Simulation summary

* cubic CoAl3 (space group Pm-3m, No. 221), uniaxial strain ∥ [111]: +1.5%: DFT (r2SCAN) lowest optical phonon at the zone centre (negative if imaginary) 139.8 cm⁻¹
* hexagonal diamond Si (space group P63/mmc), +2.4% biaxial strain in the (0001) plane: DFT (LDA) lowest optical phonon at the zone centre (negative if imaginary) 95.06 cm⁻¹
* zinc-blende BP (space group F-43m), +3% biaxial strain in the (001) plane: GFN1-xTB (tight binding) lowest optical phonon at the zone centre (negative if imaginary) 744.7 cm⁻¹
* trigonal Ti5NbN6 (space group P-3m1, No. 164): MACE-MPA-0 (machine-learned potential) lowest optical phonon at the zone centre (negative if imaginary) 103.6 cm⁻¹
* monoclinic Ir2PtNiGe4 (space group Pm, No. 6): SevenNet-0 (machine-learned potential) lowest optical phonon at the zone centre (negative if imaginary) 44.99 cm⁻¹
* Ge2SSe, nanosheet: DFT (r2SCAN) (remark: doubtful: it relaxed to a cell whose proportions differ from the given one's by over 8%) lowest optical phonon at the zone centre (negative if imaginary) 82.66 cm⁻¹
* WSSe, nanosheet, +3% in-plane biaxial strain: GFN1-xTB (tight binding) lowest optical phonon at the zone centre (negative if imaginary) 204.8 cm⁻¹
* rhombohedral Cd6HgTe7 (space group R3m, No. 160): PET-OMat-S (machine-learned potential) lowest optical phonon at the zone centre (negative if imaginary) 14.61 cm⁻¹